First-principles data

compound, case, theory, remark, 0/-1 trap level above the valence band edge of amorphous Si3N4 [eV]
"near-interfacial V_N in an amorphous Al2O3/Si3N4 bilayer, both layers amorphous", "site in the amorphous Si3N4 film, 3.1 Å off interface 2, CN = 3 (Si)", TASK, one site in one model; a metastable level in HSE06; the same calculation in HSE06 missed its lab check, 2.03